DFT results

[r2SCAN ΔSCF on r2SCAN+rVV10 geometries] a-SiO2 with F coverage of 4.1 nm⁻², C atom (bonded to H, N and C; one of 2 alike) of intact adsorbed pyridine, adsorption density 0.69 nm⁻² (remark: not checked against measurements; one small patch, and a learned potential made the glass; the surface is metastable, as it has a lower form): core-level C 1s binding-energy shift (relative to C bonded to H, N and C in gaseous pyridine) = 0.88 eV, initial-state part of the C 1s shift (relative to C bonded to H, N and C in gaseous pyridine) = 1.73 eV, final-state (screening) part of the C 1s shift (relative to C bonded to H, N and C in gaseous pyridine) = -0.85 eV
[rev-vdW-DF2//r2SCAN+rVV10] clean W(110), full inhibitor layer of diethyl sulfide (bound by Et2S → C2H5S* + C2H5*), 1.48 nm² slab cell, inhibitor loading 2.7 molecules/nm² (remark: r2SCAN+rVV10 missed its lab check on layers' densities and losses): average reaction energy per molecule = -2.94 eV, ΔE_r of re-attaching the weakest-held molecule = -2.42 eV
[optB88-vdW//rev-vdW-DF2] surface reaction CHC(O)CF2O_ads → CHC(O)CFO_ads + F_ads on single-crystal Cu(111) (remark: not checked against measurements): energy of reaction with all species adsorbed separately = -0.51 eV
[r2SCAN+rVV10 + transition-state theory with a kT/h prefactor] an As dangling bond (backed by one As, one Ga and one In) near the interface of Al2O3 on As-terminated In0.5Ga0.5As(001), 1.4 Å into the In0.5Ga0.5As from interface 2, the lower As-terminated (001) face of In0.5Ga0.5As against Al2O3, total charge 0, reaction: among the atoms of As• + HF, a step that breaks As-H and forms As-H (remark: one path at one site in one model; a more direct path may be much lower; more than one step, with one saddle converged; not checked against measurements): log₁₀ of the forward reaction rate (s⁻¹) including zero-point energy at 125 °C = -10.4, log₁₀ of the forward reaction rate (s⁻¹) including zero-point energy at 400 °C = -0.6
[ωB97X-D3(BJ)] gaseous Ru(C6H6)2, name: bis(benzene)ruthenium: Ru Hirshfeld charge = 0.32 e, least positive Hirshfeld charge on one benzene ligand = -0.32 e, most positive Hirshfeld charge on one benzene ligand = -0.01 e
[r2SCAN] nickel disilicide (NiSi2) [Fm-3m, cubic], free-standing (111) nanofilm (thickness 0.62 nm), atomic layers: 6, termination: Si on Ni (both surfaces), as-cut outer layer spacing: 0.78 Å, adsorbate: H (ordered, top surface), coverage: 8 atoms/nm², temperature: 300 K, current direction: [1-21] (remark: not checked against measurements; magnetic here, unlike the bulk, perhaps spuriously): ballistic conductance normalised to width = 4.27 G₀/nm, ballistic conductance per unit cross-sectional area = 0.533 ×10¹⁵ S/m², (G_bal/A)/(G_bal/A)_bulk = 0.932, σ/σ_bulk (same constant τ) = 0.906, majority-spin ballistic conductance fraction G_maj/(G_maj + G_min) = 38 %
[PBE0-D3(BJ)] gaseous GaMe2(OPh): d(Ga-C), centre to ligand = 1.940 Å, d(Ga-O), centre to ligand = 1.815 Å, partial charge on the central Ga from IAO population analysis = 1.05 e, atoms-in-molecules (AIM) charge of the central Ga atom = 1.47 e
[r2SCAN+rVV10//rev-vdW-DF2] cobalt monosilicide (CoSi) [P213, cubic], (310) surface plane, outer planes as cut: Si/Co/Co/Si at depths of 0.0/0.1/0.2/0.3 Å (remark: not checked against measurements): workfunction = 4.69 eV [expt.: CoSi (P213): work function = 4.87 eV (polycrystal)]
[HSE06] baddeleyite-type hafnium dioxide, interstitial K (K_{i}): nearest-neighbour distance d_NN of K (neighbour: O), charge +1 = 2.22 Å, nearest-neighbour distance d_NN of K (neighbour: O), charge 0 = 2.24 Å
[r2SCAN] aluminium arsenide (AlAs), Zr-for-Al substitution (ZrAl): nearest-neighbour distance d_NN of Zr (neighbour: As), charge +1 = 2.59 Å, Zr dopant offset from the lattice site at q = +1 = 0.12 Å, nearest-neighbour distance d_NN of Zr (neighbour: As), charge 0 = 2.59 Å, Zr dopant offset from the lattice site at q = 0 = 0.10 Å
[transition-state theory on RPBE//r2SCAN+rVV10] silicon (100) surface in the 2×1 reconstruction with one hydrogen atom at each end of every dimer, etch step (*Si)2(*SiH)SiF + HF(g) → (*Si)(*SiH)SiF2 + *SiH (HF breaking the Si-Si back bond; biaxially strained by -2%), 1.14 nm² surface cell (remark: r2SCAN+rVV10 missed its lab check on barriers): base-10 logarithm of the reaction rate in s⁻¹ per unoccupied site, starting from the gaseous reactant at 1 Torr and 25 °C = -21.8, base-10 logarithm of the reaction rate in s⁻¹ per unoccupied site, starting from the gaseous reactant at 1 Torr and 250 °C = -11.1, base-10 logarithm of the reaction rate in s⁻¹ per unoccupied site, starting from the gaseous reactant at 1 Torr and 600 °C = -5.3
[r2SCAN] InGaZnO4 in the amorphous state, In atom (bonded to 6 O; 3.76 Å from the defect) at interstitial H (charge -1; as a hydroxyl; nearest metals In at 2.6 Å, Zn at 2.6 Å, Ga at 2.7 Å, Ga at 2.8 Å and In at 3.0 Å) (remark: not checked against measurements; a learned potential made the glass; metals trap two of the electrons, and in HSE06 such forms are almost never as stable as charge +1; includes a lasting rearrangement of the glass; without the cell's charged background, about 0.2 eV higher per unit of positive charge; with the core hole its sign may differ): initial-state ΔBE(In 1s) vs. the In mean in the defect-free film = -0.24 eV, initial-state chemical shift of the In 1s XPS binding energy from the same atom's defect-free value = -0.03 eV
[rev-vdW-DF2//r2SCAN+rVV10] amorphous Ta2O5 surface with an OH density of 4.7 nm⁻², reaction AcOH* → AcOH at a full inhibitor layer of acetic acid (bound by AcOH + OH* → C2H3O2* + H2O; 3.9 per nm²), 1.27 nm² supercell (remark: r2SCAN+rVV10 missed its lab check on layers' densities and losses; an unconfirmed saddle; one patch of a glass that a learned potential made; the saddle may be that of another motion; the slab has a lower form): kinetic barrier = 0.89 eV
[r2SCAN+rVV10] bare RuAl(110), C atom (bonded to 3 F and C) of intact adsorbed CF3COOH, coverage 1.00 per nm²: smallest bond length d(C–F) = 1.33 Å, C-F bond length (max) = 1.36 Å, bond distance R(C–C) = 1.52 Å, height h above the top non-H atom of the adsorbate-free slab = 3.2 Å
[PBE0-D3(BJ)/SMD//B3LYP-D4] aqueous cleavage of the Si-N bond of SiF3-N(SiH3)2 (a cluster model of silicon nitride) by NH2OH (by its O), 3 additional explicit waters, etchant concentration 1 mol/L, associative mechanism, alternative to the lowest-energy path located (remark: this method missed its lab check; ωB97M-V's Si-N barriers are far below those from measured etch rates): Δ‡G at 25 °C (greatest increase from the reactants or any preceding local minimum) = 62.4 kJ/mol
[transition-state theory on optB88-vdW//r2SCAN+rVV10] clean Ru(0001), reaction [C4H9O3P]H* + HfCp(NMe2)3 → [C4H9O3P]Hf(C5H5)(NMe2)2* + HNMe2 (HfCp(NMe2)3 = (cyclopentadienyl)tris(dimethylamido)hafnium) at a full inhibitor layer of butylphosphonic acid (bound by BuPO3H2 → PC4H10O3* + ½ H2; 5.7 per nm²), less one molecule per cell,, 1.57 nm² surface unit cell, gas-phase pressure of 10 Pa (remark: not checked against measurements; a spectator ligand has slipped on or left its metal; an unconfirmed saddle; the reference layer relaxed to a lower form; the separated products may be too high; with estimated vibrations): log10 of the site-normalized net reaction rate in s⁻¹ at 150 °C, with competing channels neglected = -21.6, log10 of the site-normalized net reaction rate in s⁻¹ at 250 °C, with competing channels neglected = -18.8, log10 of the site-normalized net reaction rate in s⁻¹ at 350 °C, with competing channels neglected = -16.9
[PBE0-D3(BJ)//ωB97X-D3(BJ)] gaseous SF4Cl, name: chlorotetrafluorosulfur (remark: this method's mean absolute error is over its lab check's limit): adiabatic electron affinity (AEA) = 4.17 eV
[HSE06 (partly with r2SCAN force constants) + T-matrix and Boltzmann transport] monoclinic gallia, Ta-for-Ga substitution (TaGa), Ga(oct) site, q = +2, N_def = 1×10²⁶ m⁻³, 300 K, relaxation-time approx., no scattering by free electrons or holes (remark: the same calculation in r2SCAN missed its lab check on dopants that give free carriers; the defect's scattering is probably a little low): vibrational frequency below which modes carry 50% of the phonon heat flux = 1.9 THz, phonon mean-free-path threshold below which 50% of heat conduction occurs = 64 nm
[r2SCAN] Lu2MgGe2 [P4/mbm, tetragonal], r2SCAN-relaxed structure: ballistic-limit conductance per cross-sectional area, current crossing the (001) plane = 0.288 ×10¹⁵ S/m², ballistic-limit conductance per cross-sectional area, current crossing the (100) plane = 0.195 ×10¹⁵ S/m², ballistic-limit conductance per cross-sectional area, current crossing the (110) plane = 0.184 ×10¹⁵ S/m², ballistic-limit conductance per cross-sectional area, current crossing the (101) plane = 0.275 ×10¹⁵ S/m², ballistic-limit conductance per cross-sectional area, current crossing the (111) plane = 0.264 ×10¹⁵ S/m²
[PBE0-D3(BJ)//ωB97X-D3(BJ)] the gas-phase dissociative electron attachment e⁻ + i-C3F7CN → CF3CFCN + CF3⁻, parent molecule: heptafluoroisobutyronitrile (remark: not checked against measurements): thermochemical reaction threshold ΔE(0 K) = 1.62 eV
[transition-state theory on rev-vdW-DF2//r2SCAN+rVV10] a-Si3N4 slab terminated by NH2 (4.3 nm⁻²) and NH (4.3 nm⁻²), reaction N-H* + SiH3(NiPr2) → N-SiH2(NiPr2)* + H2 (SiH3(NiPr2) = (diisopropylamino)silane), 1.16 nm² surface unit cell, gas-phase pressure of 10 Pa (remark: this method missed its lab check on sticking probabilities; a lower path may exist; its edge-sharing tetrahedra may be unusually reactive; one patch of a glass that a learned potential made; the slab has a lower form; with estimated vibrations): log10 of the forward rate constant from the adsorbed state (s⁻¹) at 250 °C = -0.5
[r2SCAN ΔSCF on r2SCAN+rVV10 geometries] Mo(110), with half a layer of O in threefold hollows (2×1), surface O atom (bonded to 3 Mo, and to Ga of the adsorbate; 0.1 Å above the adsorbate-free surface's top heavy atom) beside intact adsorbed GaMe3, coverage 0.89 per nm² (remark: its lab check passed, but had no case like this; at best metastable, as a reacted form is lower): Fermi-referenced O 1s XPS binding energy calibrated to a single measured peak = 530.58 eV
[B2GP-PLYP-D3(BJ)//ωB97X-D3(BJ)] gas-phase electron-impact dissociative ionization CrCl2 + e⁻ → Cl⁺ + CrCl + 2e⁻ (remark: not checked against measurements): thermochemical reaction threshold ΔE(0 K) = 16.64 eV
[PBEsol] Al_6 cluster on the clean Ta-terminated θ-TaN(0001) surface, minimum-energy configuration found, non-reacted with the surface (remark: the same calculation in r2SCAN+rVV10 missed its lab check): E_b/n relative to isolated adatoms (positive = attractive) = 0.64 eV, E/atom above the bulk metal = -0.91 eV, per-atom atomization energy of the supported cluster, to free atoms and the bare surface = 4.72 eV, splitting energy into 3-atom + 3-atom adsorbed clusters = 1.40 eV